{"compound": "Sn2Nd2Ca2O", "space_group": "I4/mmm, #139", "method": "DFT (PBEsol)", "density ρ [g/cm^3]": 5.39, "formation energy with respect to competing phases [meV atom⁻¹]": 107, "total DOS at the Fermi energy [per eV per atom]": 0.24}